DFT results

formula  symmetry  case  method  remark  result
monoclinic ScOF  -  (0 1 0) face, 5.1 Å film  DFT (LDA)  doubtful: it includes the strain energy of another functional's geometry  surface energy σ 2.18 J/m^2
AlCuAuMn  F-43m  -  TASK  -  density of electronic states g(E) within roughly 0.2 eV on either side of the Fermi level 0.307 states/eV per atom; average Fermi velocity 8.939 10⁵ m/s; spin polarization near the Fermi level -27.17 %; maximum local spin moment 4.112 μB